Simulation summary

When zinc germanium nitride (ZnGeN₂) (P-6m2, no. 187) is calculated with LDA (VWN) (remark: doubtful), the DOS near E_F (about ±0.2 eV) is 0.328 states/eV per atom.
When O₆SbSr₂V (Pm, no. 6) (-1% strain applied along the [100] axis) is calculated with GGA-PBE, the DOS near E_F (about ±0.2 eV) is 0.177 states/eV per atom, the spin polarization near the Fermi level is 73.13 %, the max. atomic spin moment m_s is 0.637 μ_B, the strain-induced change in total energy is 0.468 meV/atom and the uniaxial stress σ (positive in tension) is -0.771 GPa.
We ran GGA-PBEsol on YV2CoH6 (Amm2) and found that its DOS near E_F (about ±0.2 eV) is 0.382 states/eV per atom, its spin polarization near the Fermi level is -12.13 % and its max. atomic spin moment m_s is 0.968 μ_B.
We ran LDA on IrRu2Co (P-6m2) and found that its DOS near E_F (about ±0.2 eV) is 0.998 states/eV per atom, its spin polarization near the Fermi level is 3.85 % and its max. atomic spin moment m_s is 0.954 μ_B.
We ran GGA-PBEsol on AlInO₃ (Pm-3m, no. 221) and found that its DOS near E_F (about ±0.2 eV) is 0.260 states/eV per atom.
We ran PBE+D3(BJ) on S₂Se₂VW (P-6m2, no. 187) and found that its DOS near E_F (about ±0.2 eV) is 0.235 states/eV per atom, its spin polarization near the Fermi level is -7.44 % and its max. atomic spin moment m_s is 0.797 μ_B.
We ran vdW-DF-C09 on LaFeO3 (Pm-3m) and found that its DOS near E_F (about ±0.2 eV) is 0.477 states/eV per atom, its spin polarization near the Fermi level is -64.06 % and its max. atomic spin moment m_s is 2.425 μ_B. When LaFeO3 (orthorhombic perovskite, Pnma) is measured, the ordered moment is 4.4 μB (for Fe, neutron diffraction).
When CHfN₃Zr₃ (P3m1, no. 156) (+2.25% shear, axes [1-100] and [0001]) is calculated with SCAN, the DOS near E_F (about ±0.2 eV) is 0.253 states/eV per atom.